GaIn4As3N2 [Imm2, No. 44] was studied in r²SCAN, where its Γ-point frequency of the computational cell's topmost phonon branch equals 578.3 cm-1 and its GaIn4N5–GaIn4As5 mixing energy (Imm2 endmembers as reference) equals 120.3 meV per atom.

Within HSE, Nb4N2PAs [P-6m2, No. 187] is found to have a formation energy of -0.91 eV atom⁻¹.

Within r²SCAN, Y6Sb3TeSe2 [C2/m, No. 12] is found to have a formation energy of -1.66 eV atom⁻¹.

CsCl-type CsH [Pm-3m, No. 221] was studied in DFT-LDA, where its calculated E_g (direct) equals 2.421 eV. Experiment gives CsH (Fm-3m) a band gap of 4.4 eV (at zero pressure).

Within GGA-PBEsol, AgCu4In [F-43m, No. 216] is found to have a formation energy of 0.01 eV atom⁻¹.

Within GGA-PBEsol, Mg3BeTe4 [P-43m] is found to have a volume of 30.2 A^3/atom.

Within HSE, VTl2F4 [I4/mmm, No. 139] (remark: doubtful) is found to have a calculated band-gap energy of 1.20 eV.

HfNb2TaC4 [P2/m, No. 10] was studied in GGA-PBEsol, where its formation energy equals -0.75 eV atom⁻¹.

Within HSEsol, Pb5Si2C [Cmm2, No. 35] is found to have a DOS within ~0.2 eV of E_F of 0.380 states/eV per atom.

Within rVV10, Hf2PtS6 [P-3m1] (+1% uniaxial strain along [11-20]) is found to have a strain energy per atom of 0.909 meV per atom and a uniaxial stress σ (positive in tension) of 1.343 GPa.

Within PET-OMat-S (machine-learned potential), Be2Zn [Fd-3m, No. 227] is found to have a formation energy of 0.04 eV atom⁻¹.

Within HSE, double perovskite Sr2AlTaO6 [Fm-3m, No. 225] (-1.2% axial strain in the [001] direction) (remark: without LO-TO splitting) is found to have a highest phonon wavenumber at q = 0 (without LO–TO splitting) of 887 cm-1.

Pb2SnZnSe4 [Pm] was studied in optB88-vdW, where its formation energy equals -0.48 eV atom⁻¹.

LuRuZn2 [I4/mmm, No. 139] was studied in OFR2, where its DOS within ~0.2 eV of E_F equals 0.385 states/eV per atom and its Fermi-surface average of v_F equals 5.981 10⁵ m/s.

MoZn3 [Pmm2, No. 25] was studied in GGA-PBEsol, where its volume equals 14.3 A^3/atom.

Nb2N [P42/mnm, No. 136] was studied in DFT-LDA, where its DOS within ~0.2 eV of E_F equals 0.667 states/eV per atom.